Simulation summary

We ran r2SCAN+rVV10 on LiMg7HgAu3Al4O16 [P2/m] (no spin) and found that its mean atomic volume is 10.2 Å^3/atom.

We ran r2SCANh on Ca4GeN4 [I-4, No. 82] and found that its mean atomic volume is 19.2 Å^3/atom.

When BeCP2 [I-42d, No. 122] is calculated with r2SCAN+rVV10, the mean atomic volume is 12.1 Å^3/atom.

When Mo3Si4 [I4/mmm, No. 139] is calculated with DFT-r2SCAN, the mean atomic volume is 13.7 Å^3/atom.

When AgZn2GaSe4 [I-42m, No. 121] is calculated with DFT-r2SCAN, the mean atomic volume is 23.8 Å^3/atom.

When WAs2Te2 [R3m] is calculated with r2SCAN+D4, the mean atomic volume is 25.9 Å^3/atom.

We ran DFT-r2SCAN on TaCoNiB2 [I-4m2, No. 119] and found that its mean atomic volume is 9.5 Å^3/atom.

When MgAuAl [P4/nmm, No. 129] is calculated with DFT-r2SCAN, the mean atomic volume is 18.4 Å^3/atom.